Mg in place of Si at the (131) twin boundary in C54-phase TiSi₂, areal solute density 2.74 atoms/nm², lattice parameters ordered a < b < c / r2SCAN / shortest Mg-Si distance 2.57 Å / shortest Mg-Ti distance 2.79 Å / Bader charge of the Mg solute 1.57 e / expansion normal to the boundary, relative to the clean one 0.18 Å